Simulation summary

When intermetallic La2PtCu2 in #12 is calculated with r2SCAN meta-GGA, the states at the Fermi level per eV per atom of its element (La 5d) is 0.88, the states at the Fermi level per eV per atom of its element (La 4f) is 0.082, the states at the Fermi level per eV per atom of its element (Pt 5d) is 0.13 and the states at the Fermi level per eV per atom of its element (Cu 3d) is 0.070. When Cs2YPuO6 (cesium yttrium plutonium oxide) in #225 is calculated with r2SCAN meta-GGA, the distance to the next valence band of its spin is 0.00 eV. When Ag2GaCrO4 (silver gallium chromium oxide) in #164 is calculated with r2SCAN+U, the energy above hull is 0.0 meV/atom and the density is 6.96 g/cm³. When stannite copper cobalt tin selenide is calculated with r2SCAN meta-GGA, the Curie Weiss temperature is -138 K. When ScCo2B4 (scandium cobalt boride) in #71 is calculated with r2SCAN meta-GGA, the net magnetic moment is 0.00 μB/atom. When C9H10N2S in #2 is calculated with r2SCAN+rVV10, the field gradient Vzz (S) is -20.6 ×10²¹ V/m², the field gradient's asymmetry (S) is 0.75, the quadrupole coupling size (S) is 34.5 MHz and the highest NQR line (S) is 18.8 MHz. When LaFeGeSi in #11 is calculated with r2SCAN meta-GGA, the states at the Fermi level per eV per atom of its element (La 5d) is 0.33, the states at the Fermi level per eV per atom of its element (La 4f) is 0.067, the states at the Fermi level per eV per atom of its element (Fe 3d) is 0.68, the states at the Fermi level per eV per atom of its element (Ge 4s) is 0.022, the states at the Fermi level per eV per atom of its element (Ge 4p) is 0.14 and the states at the Fermi level per eV per atom of its element (Si 3p) is 0.17. We ran r2SCAN meta-GGA on Cu2ZrTeSe2 in #12 and found that its formation energy is -0.77 eV/atom. We ran r2SCAN+U on Fe2O(PO4) in C2/c and found that its mean Bader basin volume (Fe) is 8.4 Å³, its mean Bader basin volume (P) is 2.7 Å³ and its mean Bader basin volume (O) is 14.1 Å³. We ran r2SCAN+rVV10 on La5RhTe4 (lanthanum rhodium telluride) in #139 and found that its electrons per atom (filled shells, La 5d) is 2.1, its band centre from the Fermi level (filled shells, La 5d) is -2.77 eV, its electrons per atom (filled shells, La 4f) is 0.2, its band centre from the Fermi level (filled shells, La 4f) is -2.28 eV, its electrons per atom (filled shells, Rh 4d) is 8.3 and its band centre from the Fermi level (filled shells, Rh 4d) is -2.59 eV. When Ti5AgSb3 (titanium silver antimonide) in #193 is calculated with r2SCAN meta-GGA, the log moment slope with log volume is 6.49 and the hydrostatic bulk modulus is 114 GPa. When intermetallic Ni5Sn7 in #107 is calculated with r2SCAN meta-GGA, the interband ε2 (0.5 eV) is 99, the interband ε2 (0.75 eV) is 67, the interband ε2 (1 eV) is 45, the interband ε2 (1.25 eV) is 30, the interband ε2 (1.5 eV) is 24 and the interband ε2 (2 eV) is 21. We ran r2SCAN+rVV10 on C12H9NO3S2 in #2 and found that its nearest neighbours (C–H) is 1.08 Å, its nearest neighbours (C–N) is 1.16 Å, its nearest neighbours (C–O) is 1.34 Å, its nearest neighbours (C–C) is 1.37 Å and its nearest neighbours (C–S) is 1.71 Å. We ran r2SCAN meta-GGA on CeCo4B4-type erbium rhodium boride and found that its electrons per atom (filled shells, Er 5d) is 1.9, its band centre from the Fermi level (filled shells, Er 5d) is -3.67 eV, its electrons per atom (filled shells, Rh 4d) is 8.1, its band centre from the Fermi level (filled shells, Rh 4d) is -3.63 eV, its electrons per atom (filled shells, B 2p) is 2.4 and its band centre from the Fermi level (filled shells, B 2p) is -4.83 eV. When CaCdSnO4 (calcium cadmium tin oxide) in #74 is calculated with r2SCAN meta-GGA, the electron mass (along a) is 0.31 m_e, the electron mass (along c) is 0.35 m_e and the electron mass (along b) is 0.38 m_e. We ran r2SCAN meta-GGA on CeIrSi3 (cerium iridium silicide) in #107 and found that its permittivity at 633 nm (ε1) is 3.6 and its permittivity at 633 nm (ε2) is 27.